DFT results

Cu at the (11-23)[1-100] symmetric tilt grain boundary in hcp Ru, substituting for Ru 0.6 Å from the boundary plane, one solute atom per 0.83 nm²; DFT-r2SCAN (remark: this method missed its lab check); energy change on moving the solute from a substitutional site in bulk Ru to the segregation site -0.59 eV